Calculated properties

crystal, space group, theory, colour CIELAB (L*), colour CIELAB (a*), colour CIELAB (b*), colour CIELAB (C*)
ScHfN2, P4/mmm, r²SCAN, 90, -10, 96, 96